DFT results

With PBEsol + Landauer transport, we obtain for Mn substituting for Al at the Σ9 (221)[1-10] symmetric tilt grain boundary in CsCl-type RuAl (1.25 solute atoms per nm²) (remark: the same calculation in r2SCAN missed its lab check on pure metals' clean boundaries; the solute hardly binds there; the solute's site lies off the boundary plane; what a magnetic solute adds depends strongly on the functional; may not be converged) a RA of the spin-up channel alone of 1.90 fΩ m² and a spin-resolved specific resistance (spin down) of 1.78 fΩ m².

Calculations on Co solute at the Σ9 (114)[1-10] STGB in fcc Ir (substituting for Ir, 3.19 solute atoms per nm²) with r²SCAN + Landauer transport (remark: this method missed its lab check on pure metals' clean boundaries; a lower structure may exist; the functionals differ widely on the added resistance; what a magnetic solute adds depends strongly on the functional; may not be converged) yield a RA of the spin-up channel alone of 1.23 fΩ m² and a spin-resolved specific resistance (spin down) of 1.18 fΩ m².

Calculations on the (10-16)[1-210] symmetric tilt GB in hcp Ti with r²SCAN + Landauer transport (remark: this method missed its lab check) yield a RA of the spin-up channel alone of 5.04 fΩ m² and a spin-resolved specific resistance (spin down) of 3.95 fΩ m².

With r²SCAN + Landauer transport, we obtain for Mn at the [1-10] Σ19 (331) symmetric tilt GB in fcc Cu (substituting for Cu, 0.9 solute atoms per nm²) (remark: this method missed its lab check on pure metals' clean boundaries; the functionals differ widely on the added resistance; what a magnetic solute adds depends strongly on the functional; may not be converged) a RA of the spin-up channel alone of 0.502 fΩ m² and a spin-resolved specific resistance (spin down) of 0.597 fΩ m².